Simulation summary

| compound | symmetry | method | enthalpy of formation [eV/atom] |
|---|---|---|---|
| MnP-type PdSn | - | HSE | -0.7 |
| trigonal ordered Cd0.5Zn0.5S | P3m1, No. 156 | r²SCAN | -0.9 |
| cubic SrErIr4 | F-43m, No. 216 | GGA-PBEsol | -0.5 |
| rhombohedral Al4P3Bi | R3m, No. 160 | r2SCAN-L | -0.5 |